Computed values

Q: What does r2SCAN meta-GGA give for Mg on Pd's site in amorphous Pd80Si20 (mean over sites) (remark: a learned potential made the glass)?
A: The Bader charge on the Mg atom is 1.62 e, the Bader volume of Mg is 5.3 Å3, the magnetic moment of Mg is 0 μB and the nearest-neighbor distance of Mg is 2.62 angstrom.

Q: What does r2SCAN meta-GGA give for the magnesium interstitial (Mg_i) in zirconium mononitride [Fm-3m]?
A: The Bader charge on Mg is 1.61 e, the local magnetic moment on Mg is 0 μB, the defect relaxation volume is 17.2 Å3, the shortest Mg-N interatomic distance is 1.97 angstrom and the shortest Mg-Zr interatomic distance is 2.38 angstrom.